Calculated properties

Q: What does TASK give for H_i near the a-Al2O3/a-Si3N4 interface (site in a-Si3N4 at 2.4 Å from interface no. 2, bound to 1 N in the +1 state and to 1 Si in the -1 state) (remark: one site in one model; not converged with the cell's size; its depth differs with its charge; the same calculation in HSE06 missed its lab check)?
A: The transition level above valence band of amorphous Si3N4 (+1/-1) is 1.90 eV.

Q: What does PBEsol on HSE06 geometries give for an aluminum–fluorine defect pair (Al_Hf–F_O) in HfZrO4 (Pc) (polar orthorhombic phase, Hf and Zr in alternate (001) planes, charge +1, spin 1/2, on the O site with 2 Hf and 1 Zr at a mean 2.11 Å, about C1 symmetry, nucleus: Al with 5 O at 1.84 to 1.96 Å, part of the defect, 1.96 Å from the atom with the most spin) (remark: a lower, rearranged state exists)?
A: The net spin on the atom (in its Voronoi cell) is -0.007 electrons.